diffusion of the interstitial O along the coincidence interface of Al3Sc(111) with Ti(0001), matched at 1:4 surface cells, rotated by 0°, Ti strained by -1.6% and -1.6%
functional: RPBE
remark: the same calculation in r2SCAN missed its lab check; an idealized interface; the defect probably lies lower away from the interface
energy change on moving the defect from bulk Al3Sc to the boundary (negative if energetically favourable): -1.42 eV

diffusion of the interstitial F along the Σ5 (310)[001] symmetric tilt grain boundary in L12 Al3Sc
functional: RPBE
remark: not checked against measurements
energy change on moving the defect from bulk Al3Sc to the boundary (negative if energetically favourable): -1.29 eV